DFT results

CsCdTlCl$_{6}$(11$\bar{2}$0) surface (P312, no. 149), 13.6 Å thick film
functional: SCAN+rVV10
theoretical E$_{g}$ (direct): 2.434 eV

CdHgZn$_{2}$S$_{4}$ (I$\bar{4}$, no. 82)
functional: HSE06 hybrid DFT
theoretical largest gap near E$_{F}$: 2.087 eV
theoretical E$_{gap}$ (HOMO-LUMO): 2.087 eV

Ba2CaTeO6, (110) film, about 12 Å thick, with Se for the outermost O
functional: HISS+SOC
ionization potential (IP): 5.29 eV

Zr$_{5}$BN$_{4}$ (I4/m, no. 87)
functional: GAM
electronic density of states near the Fermi level (within about 0.4 eV): 0.283 states/eV per atom

AgCuSb(001) surface (P4/nmm, no. 129), 12.6 Å thick film
functional: r2SCAN+SOC
surface energy σ: 0.50 J/m²

ScHf$_{3}$Ir$_{12}$ (P4/mmm, no. 123), neutral Ir vacancy defect (site 3 of 5), 32-atom supercell, elemental reference states
functional: r2SCAN+SOC
remark: doubtful: it includes the strain energy of another functional's geometry
defect formation energy: 2.82 eV

Co$_{4}$NiCu (P3m1, no. 156)
functional: r2SCAN meta-GGA
cell volume per atom: 10.8 Å^3/atom

scandium niobate (ScNbO$_{4}$) (Pnc2, no. 30), Sb atom occupying a Nb lattice site, substitution level 1/8
functional: r2SCAN+rVV10
ΔE$_{sub}$: 4.78 eV

ScZrNi2 (Fm-3m), (110) surface, 11.1 Å film
functional: optB86b-vdW
WF: 3.73 eV

ScOF (Fddd), neutral F vacancy, 48-atom cell, from the pure elements
functional: SevenNet-l3i5 (machine-learned potential)
defect formation energy: 4.44 eV

Ta$_{5}$RhPt$_{4}$ (P4/mmm, no. 123), neutral antisite Pt on the Rh sublattice, 40-atom supercell
functional: r2SCAN+D3(BJ)-ATM
electronic density of states near the Fermi level (within about 0.4 eV): 0.576 states/eV per atom

Ta$_{3}$Nb$_{4}$Co$_{6}$(10$\bar{1}$1) surface (R$\bar{3}$m, no. 166), 4.2 Å thick film
functional: DFT (PBEsol)
average nearest-neighbor distance ⟨d$_{NN}$⟩: 2.446 angstrom
slab thickness between the outermost nuclei: 3.436 angstrom
shortest interatomic distance: 2.369 angstrom

Sc$_{2}$PbZrO$_{6}$ (Pmn2$_{1}$, no. 31), neutral Pb vacancy defect, 40-atom supercell
functional: HSE06 hybrid DFT
mean outward relaxation of the nearest neighbours around the defect: 0.098 angstrom
largest atomic shift in the host crystal: 0.321 angstrom

Sc$_{5}$Sb$_{4}$Se (Immm, no. 71)
functional: DFT-LDA
electronic density of states near the Fermi level (within about 0.2 eV): 0.281 states/eV per atom

YMn3Al4O12 (Im-3)
functional: mTASK
remark: not the ground state
highest spin moment of any atom: 3.992 μB

La$_{3}$B$_{4}$(100) surface (Immm, no. 71), 4.8 Å thick film
functional: HSE06 hybrid DFT
electronic density of states near the Fermi level (within about 0.2 eV): 0.377 states/eV per atom

RbNbI$_{4}$Cl$_{2}$ (P$\bar{1}$, no. 2)
functional: sX-LDA
remark: doubtful
m$_{e}$*: 1.08 m_0

Sc$_{2}$Co$_{2}$Si (C2/m, no. 12)
functional: HSE06 hybrid DFT
electronic density of states near the Fermi level (within about 0.4 eV): 0.578 states/eV per atom

CrAu$_{8}$Ag$_{2}$ (P$\bar{1}$, no. 2)
functional: optPBE-vdW
remark: not the ground state
electronic density of states near the Fermi level (within about 0.4 eV): 0.369 states/eV per atom
spin polarization around the Fermi energy: 18.04 %
highest spin moment of any atom: 3.534 μB

Ba2Lu2O5 (P4/mmm), Cl substituting for O (6-fold site), 1 in 20
functional: r2SCAN+rVV10
theoretical E$_{gap}$ (HOMO-LUMO): 0.000 eV

SrGeSe$_{3}$(001) surface (C2/m, no. 12), 14.1 Å thick film
functional: HSE06 hybrid DFT
remark: doubtful: it includes the strain energy of another functional's geometry
surface energy σ: 0.14 J/m²

Be$_{2}$SiGePSbAs$_{2}$ (P1, no. 1)
functional: r2SCAN meta-GGA
formation energy per atom: -0.17 eV per atom

barium thioaluminate (BaAl$_{2}$S$_{4}$) (P4/nbm, no. 125), (100) face, 15.3 Å thick film
functional: rev-vdW-DF2
CBM depth below vacuum: 3.14 eV

Y$_{3}$WO$_{7}$ (C222$_{1}$, no. 20), S atom occupying an O lattice site (site 2 of 5), substitution level 1/28
functional: HSE06 hybrid DFT
remark: doubtful: it includes the strain energy of another functional's geometry
ΔE$_{sub}$: 3.50 eV